First-principles data

Formula & System & Theory & Remark & O 1s binding energy shift without final-state effects, relative to the O average in the defect-free film [eV] & Defect-induced initial-state shift in the O 1s binding energy of the same atom [eV] \\
\hline
a-InGaZnO4 obtained at a quenching rate of 270 K ps⁻¹ & O atom (bonded to 2 In, 1 Ga and 1 Zn; 2.62 Å from the defect) at an O vacancy holding one H (charge -1; as H on metal; the missing O was bonded to 2 In and 1 Zn; nearest metals In at 1.9 Å, In at 2.0 Å, In at 2.6 Å, Ga at 3.2 Å and Ga at 3.3 Å) & r²SCAN & not checked against measurements; a learned potential made the glass; metals trap two of the electrons, and in HSE06 such forms are almost never as stable as charge +1; includes a lasting rearrangement of the glass; without the cell's charged background, about 0.2 eV higher per unit of positive charge; with the core hole its sign may differ & 0.40 & 0.47 \\